Calculated properties

amorphous SiO2 surface bearing 4.1 OH groups per nm², reaction O-H* + O-VCl3* → (O)2VCl2* + HCl (later ligand exchange; following O-H* + VCl4 → O-VCl3* + HCl; the grafted V is bonded to one O and one OH of the surface), 1.45 nm² cell; r2SCAN+rVV10 (remark: one patch of a glass that a learned potential made); d(H–Cl) at the TS (bond formed): 1.45 Å; d(O–H) at the TS (bond cleaved): 1.34 Å; d(V–Cl) at the TS (bond cleaved): 2.57 Å; lower bound on the imaginary frequency of the transition state: 510 cm^-1
TiN(111) surface with every next-layer N site occupied by NH, reaction N-TiCl3* + H → N-TiCl2* + HCl (ligand's removal by a hydrogen atom; following N-H* + TiCl4 → N-TiCl3* + HCl; the grafted Ti is bonded to one N and two NH of the surface), 0.93 nm² cell; r2SCAN+rVV10; d(H–Cl) at the TS (bond formed): 1.87 Å; d(Ti–Cl) at the TS (bond cleaved): 2.39 Å; lower bound on the imaginary frequency of the transition state: 655 cm^-1